Computed values

| crystal | symmetry | system | method | remark | substitution energy E$_{sub}$ [eV] |
|---|---|---|---|---|---|
| monoclinic GaAlNAs | Cm, #8 | lead dopant on a gallium site (Pb$_{\mathrm{Ga}}$) (next to 3 N), 1/9 substitution | DFT-LDA | doubtful: it includes the strain energy of another functional's geometry | 1.8 |